Simulation summary

Crystal, Symmetry, Case, Functional, Remark, Result
CaPtAl4, P2_1/m, -, BLYP, -, density of electronic states g(E) within roughly 0.4 eV on either side of the Fermi level 0.326 states/eV per atom
Au3Sn2Sb2, C2/m, -, GGA-PBEsol, -, lattice parameter a 12.73 angstrom; unit-cell edge length b 4.361 angstrom; unit-cell parameter c 7.198 angstrom; calculated density 10.67 g/cc; ⟨dNN⟩ 2.739 angstrom; conventional unit cell angle β 123.4 degrees
BaGa2Ge2(010), Cmcm, 10.7 Å film, HSE, doubtful: it includes the strain energy of another functional's geometry, surface energy γ 0.7 J/m2
Sc4IrBi2, I4/mcm, -, HSE12, -, calculated energy gap 0.0 eV
BaSr2In3(101), P4/mmm, 7.7 Å film, HSE, -, density of electronic states g(E) within roughly 0.2 eV on either side of the Fermi level 0.452 states/eV per atom
AgBGeO4, I-4, "Zn incorporated on the B sublattice, 1 in 4", LDA, doubtful, net μ_spin per cell 0.088 Bohr magnetons; maximum spin magnetic moment on a single atom 0.011 Bohr magnetons
SnZrO3, R-3, "neutral O vacancy, 40-atom cell", HSE, -, calculated energy gap between occupied and unoccupied states 1.621 eV
Fe3SnC, Pm-3m, "In incorporated on the Sn sublattice, 1 in 8", GGA-PBEsol, -, lattice parameter a 3.787 angstrom; average distance from the impurity site to the 12 nearest atoms 2.697 angstrom; relative change in mean atomic volume 0.357 %
VCo3Ga2, P4/mmm, -, GGA-PBEsol, -, density of electronic states g(E) within roughly 0.2 eV on either side of the Fermi level 0.731 states/eV per atom
MgZn3S2Se2, P3m1, "neutral Se-on-S antisite defect (site 2 of 4), 64-atom cell, from the pure elements", HSE, -, formation energy E_f 0.1 eV
Sc4CSb2, I4/mmm, "Bi incorporated on the Sb sublattice, 1 in 10", BEEF-vdW, -, density of electronic states g(E) within roughly 0.4 eV on either side of the Fermi level 0.768 states/eV per atom
NiAuIn2, P-3m1, "(11-20) surface, 6.2 Å film", AM05, doubtful, density of electronic states g(E) within roughly 0.2 eV on either side of the Fermi level 0.508 states/eV per atom